YIrAl (P-62m, hexagonal) by N12 -> DOS near EF (about ±0.2 eV) 0.665 states/eV per atom
Cr3Si-type triniobium aluminide, uniaxially strained by -1.5% along [001] by PBEsol -> DOS near EF (about ±0.2 eV) 1.446 states/eV per atom, strain energy per atom 1.525 meV per atom, longitudinal stress in uniaxial tension (+) or compression (−) -2.580 GPa
CoNi3Se4 (P-43m, cubic), -0.5% isotropic strain within the (110) plane by r2SCAN -> DOS near EF (about ±0.2 eV) 0.615 states/eV per atom, spin polarisation of the electronic states near the Fermi level 49.12 %, largest atomic spin magnetic moment 1.663 Bohr magnetons, mL (most magnetic element) 0.064 Bohr magnetons, strain energy per atom 0.256 meV per atom, average in-plane stress (σxx + σyy)/2 (tensile > 0) -0.435 GPa
YIrIn (C2/m), on the lattice of YCoIn by r2SCAN+rVV10 -> DOS near EF (about ±0.2 eV) 0.583 states/eV per atom